DFT results

compound & symmetry & functional & result \\
\hline
cerium molybdenum oxide (Ce$_4$MoO$_{10}$) & R$\bar{3}$m & r2SCAN+U & hole mass (in the ab plane) 3.4 m_e \\
InTeF & P2$_1$/m & r2SCAN+rVV10 shifted to the HSE06 gap & refractive index at 589 nm (at 11° from a) 2.41; refractive index at 589 nm (at 32° from c) 3.12; refractive index at 589 nm (along b) 3.38 \\
bismuth iron iodide (BiFe$_2$I$_8$) & Cm & r2SCAN+U+rVV10 & Neel temperature 23 K; mean field temperature 37 K; Curie Weiss temperature -52 K; magnon bandwidth 5.3 meV; fastest magnon speed 2.6 km/s; slowest magnon speed 1.5 km/s \\
Rh4Pt5 & I4/mmm & DFT-r2SCAN & elastic constant (C11) 398 GPa; elastic constant (C12) 144 GPa; elastic constant (C13) 194 GPa; elastic constant (C33) 338 GPa; elastic constant (C44) 127 GPa; elastic constant (C66) 72.9 GPa \\
intermetallic Ni$_2$ZnIn$_2$ & Immm & DFT-r2SCAN & absorption of a small sphere in water (400 to 700 nm) 14 μm²/μm³; absorption of a small sphere in water (700 to 1350 nm) 6.6 μm²/μm³ \\
lanthanum nickel indium germanide (La$_2$Ni$_4$InGe$_3$) & P$\bar{4}$m2 & DFT-r2SCAN & colour CIELAB (L*) 74; colour CIELAB (a*) 1; colour CIELAB (b*) 8; colour CIELAB (C*) 8 \\
lanthanum magnesium palladium oxide (La$_2$MgPdO$_6$) & P2$_1$/c & DFT-r2SCAN & bulk over shear modulus 2.01; longitudinal sound speed 6.12 km/s; transverse sound speed 3.35 km/s; mean sound speed 3.73 km/s; Debye temperature 481 K; minimum lattice thermal conductivity 1.3 W/(m K) \\
half-Heusler LiInSn & - & DFT-r2SCAN & nearest neighbours (In–Sn) 2.91 Å; nearest neighbours (Li–In) 2.91 Å \\
orthorhombic Co$_2$P & - & DFT-r2SCAN & elastic constant (C44) 117 GPa; elastic constant (C55) 78.1 GPa; elastic constant (C66) 98.3 GPa \\
C$_6$H$_8$Li$_2$O$_{10}$S$_2$ & P$\bar{1}$ & r2SCAN+rVV10 shifted to the HSE06 gap & refractive index at 589 nm (at 21° from a) 1.55; refractive index at 589 nm (at 19° from b) 1.76; refractive index at 589 nm (at 30° from c) 1.84 \\
rubidium copper chloride (RbCuCl$_4$) & C2/c & r2SCAN+rVV10 & energy above hull 28 meV/atom; cohesive energy 2.92 eV/atom; density 3.15 g/cm³ \\
Sr$_6$CaSn(BO$_3$)$_6$ & R$\bar{3}$ & r2SCAN + spin-orbit coupling & valence spin splitting 0.00 meV; valence spin splitting coefficient α 0.00 eV Å; conduction spin splitting 0.00 meV; conduction spin splitting coefficient α 0.00 eV Å \\